First-principles data

r²SCAN + transition-state theory gives interstitial H in amorphous In-Ga-Zn-O with an In:Ga:Zn atomic ratio of 2:1:1 (model 1 (171 atoms/cell)) (remark: a learned potential made the glass; the activation energy is too high, to judge by measurements) a log10 of the defect's diffusivity in cm²/s (charge +1, at 100 °C) of -15.2, a log10 of the defect's diffusivity in cm²/s (charge +1, at 200 °C) of -12.2, a log10 of the defect's diffusivity in cm²/s (charge +1, at 300 °C) of -10.3 and a log10 of the defect's diffusivity in cm²/s (charge +1, at 400 °C) of -9.0.
r²SCAN + transition-state theory predicts that interstitial H in amorphous In-Ga-Zn oxide (In:Ga:Zn = 1:1:4) (mean over samples) (remark: a learned potential made the glass; the activation energy is too high, to judge by measurements) has a log10 of the defect's diffusivity in cm²/s (at 100 °C, Fermi level at the conduction band minimum, with trapping at charge -1) of -16.2, a log10 of the defect's diffusivity in cm²/s (at 200 °C, Fermi level at the conduction band minimum, with trapping at charge -1) of -13.1, a log10 of the defect's diffusivity in cm²/s (at 300 °C, Fermi level at the conduction band minimum, with trapping at charge -1) of -11.1 and a log10 of the defect's diffusivity in cm²/s (at 400 °C, Fermi level at the conduction band minimum, with trapping at charge -1) of -9.6.
HISS + transition-state theory with r²SCAN prefactors predicts that oxygen vacancy in amorphous In–Zn–O (In:Zn = 1:1) (model 3 (162 atoms/cell)) (remark: a learned potential made the glass; not checked against measurements; the highest saddle's energy is only estimated) has a log10 of the defect's diffusivity in cm²/s (charge +2, at 100 °C) of -18.7, a log10 of the defect's diffusivity in cm²/s (charge +2, at 200 °C) of -15.1, a log10 of the defect's diffusivity in cm²/s (charge +2, at 300 °C) of -12.8 and a log10 of the defect's diffusivity in cm²/s (charge +2, at 400 °C) of -11.3.
HSE06 + transition-state theory with r²SCAN prefactors gives oxygen vacancy in amorphous In–Ga–Zn–O (In:Ga:Zn = 2:1:3) (sample mean) (remark: a learned potential made the glass; not checked against measurements) a log10 of the defect's diffusivity in cm²/s (at 100 °C, Fermi level at the conduction band minimum, with trapping at charge 0) of -20.1, a log10 of the defect's diffusivity in cm²/s (at 200 °C, Fermi level at the conduction band minimum, with trapping at charge 0) of -16.1, a log10 of the defect's diffusivity in cm²/s (at 300 °C, Fermi level at the conduction band minimum, with trapping at charge 0) of -13.5 and a log10 of the defect's diffusivity in cm²/s (at 400 °C, Fermi level at the conduction band minimum, with trapping at charge 0) of -11.7.
HSE06 + transition-state theory with r²SCAN prefactors predicts that H interstitial defect in a low-density amorphous InGaZnO$_4$ network (4.75 g cm⁻³) (model 7 (168 atoms/cell)) (remark: a learned potential made the glass; the activation energy is too high, to judge by measurements) has a log10 of the defect's diffusivity in cm²/s (at 100 °C, Fermi level at the conduction band minimum, with trapping at charge -1) of -22.6, a log10 of the defect's diffusivity in cm²/s (at 200 °C, Fermi level at the conduction band minimum, with trapping at charge -1) of -18.0, a log10 of the defect's diffusivity in cm²/s (at 300 °C, Fermi level at the conduction band minimum, with trapping at charge -1) of -15.0 and a log10 of the defect's diffusivity in cm²/s (at 400 °C, Fermi level at the conduction band minimum, with trapping at charge -1) of -13.0.
DD-PBE0 + transition-state theory with r²SCAN prefactors gives oxygen vacancy in amorphous In–Ga–Zn–O (In:Ga:Zn = 5:1:3) (model 5 (168 atoms/cell)) (remark: a learned potential made the glass; not checked against measurements) a log10 of the defect's diffusivity in cm²/s (at 100 °C, Fermi level at the conduction band minimum, with trapping at charge 0) of -20.2, a log10 of the defect's diffusivity in cm²/s (at 200 °C, Fermi level at the conduction band minimum, with trapping at charge 0) of -16.1, a log10 of the defect's diffusivity in cm²/s (at 300 °C, Fermi level at the conduction band minimum, with trapping at charge 0) of -13.5 and a log10 of the defect's diffusivity in cm²/s (at 400 °C, Fermi level at the conduction band minimum, with trapping at charge 0) of -11.7.
HSE06 + transition-state theory with r²SCAN prefactors predicts that oxygen vacancy in amorphous Ga–Zn–O (Ga:Zn = 1:1) (model 2 (162 atoms/cell)) (remark: a learned potential made the glass; not checked against measurements; corrected for the glass's own relaxation) has a log10 of the defect's diffusivity in cm²/s (at 100 °C, Fermi level at the conduction band minimum, with trapping at charge 0) of -25.7, a log10 of the defect's diffusivity in cm²/s (at 200 °C, Fermi level at the conduction band minimum, with trapping at charge 0) of -20.7, a log10 of the defect's diffusivity in cm²/s (at 300 °C, Fermi level at the conduction band minimum, with trapping at charge 0) of -17.5 and a log10 of the defect's diffusivity in cm²/s (at 400 °C, Fermi level at the conduction band minimum, with trapping at charge 0) of -15.2.
HSE06 + transition-state theory with r²SCAN prefactors gives oxygen vacancy in amorphous In–Ga–Zn–O (In:Ga:Zn = 1:3:2) (model 6 (168 atoms/cell)) (remark: a learned potential made the glass; not checked against measurements) a log10 of the defect's diffusivity in cm²/s (at 100 °C, Fermi level at the conduction band minimum, with trapping at charge 0) of -28.4, a log10 of the defect's diffusivity in cm²/s (at 200 °C, Fermi level at the conduction band minimum, with trapping at charge 0) of -22.9, a log10 of the defect's diffusivity in cm²/s (at 300 °C, Fermi level at the conduction band minimum, with trapping at charge 0) of -19.3 and a log10 of the defect's diffusivity in cm²/s (at 400 °C, Fermi level at the conduction band minimum, with trapping at charge 0) of -16.8.
HSE06 + transition-state theory with r²SCAN prefactors predicts that H interstitial in amorphous In-Zn-O (In:Zn = 1:2) (model 5 (156 atoms/cell)) (remark: a learned potential made the glass; the activation energy is too high, to judge by measurements) has a log10 of the defect's diffusivity in cm²/s (charge +1, at 100 °C) of -18.3, a log10 of the defect's diffusivity in cm²/s (charge +1, at 200 °C) of -14.5, a log10 of the defect's diffusivity in cm²/s (charge +1, at 300 °C) of -12.1 and a log10 of the defect's diffusivity in cm²/s (charge +1, at 400 °C) of -10.4.
DD-PBE0 + transition-state theory with r²SCAN prefactors predicts that oxygen vacancy in amorphous In–Ga–Zn–O (In:Ga:Zn = 1:2:1) (model 7 (171 atoms/cell)) (remark: a learned potential made the glass; not checked against measurements) has a log10 of the defect's diffusivity in cm²/s (at 100 °C, Fermi level at the conduction band minimum, with trapping at charge 0) of -33.9, a log10 of the defect's diffusivity in cm²/s (at 200 °C, Fermi level at the conduction band minimum, with trapping at charge 0) of -26.8, a log10 of the defect's diffusivity in cm²/s (at 300 °C, Fermi level at the conduction band minimum, with trapping at charge 0) of -22.2 and a log10 of the defect's diffusivity in cm²/s (at 400 °C, Fermi level at the conduction band minimum, with trapping at charge 0) of -19.0.
HISS + transition-state theory with r²SCAN prefactors predicts that oxygen vacancy in amorphous In–Ga–O (In:Ga = 2:1) (sample mean) (remark: a learned potential made the glass; not checked against measurements) has a log10 of the defect's diffusivity in cm²/s (charge +2, at 100 °C) of -21.6, a log10 of the defect's diffusivity in cm²/s (charge +2, at 200 °C) of -17.2, a log10 of the defect's diffusivity in cm²/s (charge +2, at 300 °C) of -14.4 and a log10 of the defect's diffusivity in cm²/s (charge +2, at 400 °C) of -12.3.
DD-PBE0 + transition-state theory with r²SCAN prefactors gives H interstitial in amorphous In-Ga-O (In:Ga = 1:5) (model 1 (180 atoms/cell)) (remark: a learned potential made the glass; the activation energy is too high, to judge by measurements) a log10 of the defect's diffusivity in cm²/s (charge +1, at 100 °C) of -20.4, a log10 of the defect's diffusivity in cm²/s (charge +1, at 200 °C) of -16.3, a log10 of the defect's diffusivity in cm²/s (charge +1, at 300 °C) of -13.7 and a log10 of the defect's diffusivity in cm²/s (charge +1, at 400 °C) of -11.9.